Computed values

## bare (111)-oriented copper surface, surface Cu atom (bonded to 9 Cu, and to Ga of the adsorbate; level with the adsorbate-free surface's top heavy atom; one of 3 alike) beside intact adsorbed GaCl, 1.14 nm⁻² coverage
RPBE ΔSCF on r2SCAN+rVV10 geometries results
remark: its lab check passed, but had no case like this
Fermi-referenced Cu 2p3/2 XPS binding energy calibrated to a single measured peak: 932.94 eV
Cu 2p3/2 core-level shift with respect to the substrate line: 0.13 eV